| compound | symmetry | case | functional | dNN(V), site closest to fault plane [Å] | V nearest-neighbour distance far from the fault plane [Å] | relaxation volume at a bulk-like site far from the fault plane [Å^3] |
|---|---|---|---|---|---|---|
| Hf | P63/mmc | V on Hf's site at the I2 stacking fault on (0001) | DFT-r2SCAN | 3.108 | 3.019 | -5.9 |